the gas-phase reaction Hf(NHMe)(OMe)3 → Hf(OMe)3 + NHMe by a collision-limit estimate on PBE0-D3(BJ) (remark: not checked against measurements) -> log10 of an upper bound on the high-pressure rate constant in s⁻¹ (200 °C) -21.5, log10 of an upper bound on the high-pressure rate constant in s⁻¹ (300 °C) -14.1, log10 of an upper bound on the high-pressure rate constant in s⁻¹ (400 °C) -8.9